ThOs2P2 [Pnma] / r²SCAN, at 300 K with vibrations / V(300 K) from r2SCAN with phonon contributions: 16.71 A^3/atom